Calculated properties

With r2SCAN+rVV10, we obtain for BuNH2 adsorbed on α-cristobalite SiO2(101) with 2.4 OSiMe3 and 2.4 OH per nm² (molecular adsorption, coverage 0.61 nm⁻²) (remark: one of several forms of this termination) a net QTAIM charge of the adsorbate of 0.09 e and a change in vacuum level on adsorption of -0.21 eV.
Calculations on a Cu atom occupying a Ga lattice site in wurtzite gallium mononitride (charge -1, spin 1/2, about Cs symmetry, nucleus: Cu with 4 N at 1.96 to 2.05 Å, part of the defect and with the most spin) with hybrid DFT (HSE06) yield a Voronoi spin population of the atom of 0.728 electrons, a s-projected spin magnetization within the atom's PAW sphere of 0.005 electrons, an integrated p spin density inside the atomic PAW sphere of 0.014 electrons and a d-orbital spin population in the atom's PAW sphere of 0.689 electrons.
Calculations on the surface reaction TiBr4* → TiBr3* + Br* on the Al-terminated γ-TiAl(110) surface with optB88-vdW//rev-vdW-DF2 (remark: the same calculation in rev-vdW-DF2 missed its lab check) yield an activation barrier relative to the adsorbed reactant of 0.37 eV and a transition-state energy relative to the gas-phase reactant of -2.05 eV.
Calculations on reacted Co(CO)3(NO) (inserted into a surface Si-Si bond) on H/Si(100)-(2×1) (1 ML, one H per dimer atom) (surface concentration Γ = 0.85 nm⁻²) with r2SCAN on r2SCAN+rVV10 geometries (remark: other products may be lower) yield a vacuum level (VL) shift due to the adsorbate, referenced to the adsorbate-free surface of 0.32 eV.